Simulation summary

Crystal	Space group	Theory	Bulk modulus [GPa]
V3Rh2Pt	P4/mmm	r2SCAN	232